With r²SCAN+rVV10, we obtain for KCrS2 in R3m a calculated widest gap near the Fermi level of 1.819 eV and a calculated gap between filled and empty levels of 1.819 eV.
With DFT (r2SCAN), we obtain for Ni8Zn3Hg3Ge2 in Amm2 a density of 11.00 g/cm³, a mean distance to the nearest neighbour of 2.510 Å, a lattice constant a of 6.208 Å, a lattice constant b of 6.181 Å, a lattice constant c of 11.11 Å and a mean distance from Zn to its 12 nearest neighbours of 2.670 Å.
With hybrid DFT (HSE06), we obtain for ordered Mg0.25Hg0.75Te in Pmn21 a lattice constant a of 9.236 Å, a lattice constant b of 7.993 Å and a lattice constant c of 7.578 Å.
Calculations on Li3AgBi4Zr2O8Se4 in C222 with DFT (r2SCAN) (remark: doubtful: the cell and its end members may not have kept one structure) yield an energy of mixing from Li2Bi2ZrO4Se2 and Ag2Bi2ZrO4Se2 in the I4/mmm structure of 2.171 meV/atom.
With DFT (PBEsol), we obtain for a neutral Fe-on-P antisite (9-fold site) in ZrFe6P4 in P-6m2 (33-atom cell, from the pure elements) a defect formation energy of 3.66 eV.
Calculations on Ta2Nb2W5 in Immm with r²SCAN-L yield a density of states within about 0.4 eV of the Fermi level of 0.679 states/eV per atom.
Calculations on Ba4Ga in I4/m with SCAN+rVV10 (remark: doubtful: it includes the strain energy of another functional's geometry) yield an energy of formation of -0.20 eV per atom.
Calculations on Ti2NbIn in Fm-3m with PET-OMAD-S (machine-learned potential) yield an energy of formation of -0.13 eV per atom.
Calculations on the (100) surface of BaAu2SnSb in I-4m2 (9.4 Å film) with DFT (PBEsol) yield a work function of 3.75 eV.
Calculations on a neutral Mo vacancy (V_Mo) in Sc2MoCr in P4mm (32-atom simulation cell) with BEEF-vdW yield a density of states within about 0.4 eV of the Fermi level of 1.164 states/eV per atom.
Calculations on the Mg2AuAg(110) surface in Fm-3m (9.2 Å thick) with TM (remark: doubtful: it includes the strain energy of another functional's geometry) yield a surface energy of 1.14 J/m².
With DFT (r2SCAN), we obtain for MgZrCo4 in F-43m a density of states within about 0.4 eV of the Fermi level of 0.906 states/eV per atom, a spin polarisation near the Fermi level of -48.40 % and a largest spin moment on one atom of 1.638 μB.
With DFT (PBEsol), we obtain for a free-standing 2D crystal of ordered Sb2Se1.5Te1.5 (remark: doubtful) an ionization potential of 5.13 eV.
With HSE03, we obtain for the (10-10) surface of Y3Sb2S in P-3m1 (7.2 Å film) a calculated band gap of 0.00 eV.
Calculations on PtPd3Ni4 in I4/mmm with DFT (r2SCAN) yield a density of states within about 0.4 eV of the Fermi level of 1.129 states/eV per atom, a spin polarisation near the Fermi level of -71.37 % and a largest spin moment on one atom of 0.964 μB.
With DFT (LDA), we obtain for SrIn2P2 in C2/m a calculated band gap of 0.24 eV.